First-principles data

Compound, Symmetry, Method, Minimum optical phonon frequency ω_min at the Γ point (imaginary modes negative) [cm-1], Mean clamped-ion dielectric constant, "n_avg (long-wavelength limit, mean over directions)", Birefringence (n_e − n_o)
BaCaPBr, R-3m, DFT-PBEsol, 46.51, 5.252, 2.292, -0.110